Computed values

| compound | system | theory | remark | E_ads before reaction (negative = bound) [eV] | energy of the product relative to the separated reactants [eV] |
|---|---|---|---|---|---|
| Si(100)-(2×1) surface with every surface dimer terminated by one Cl per atom | etch step (*Ge)(*Si)SiCl2 + Cl(g) → (*Si)SiCl3 + *Ge• (Cl• breaking the Si-Ge back bond, from the Si side; once the site has reacted with 1 Cl2; Ge in place of one of the site's Si neighbours), surface unit cell of 1.18 nm² | RPBE//r2SCAN+rVV10 | not checked against measurements; includes the strain of a crowded layer; without the halogen atom's spin-orbit coupling | -0.23 | -1.88 |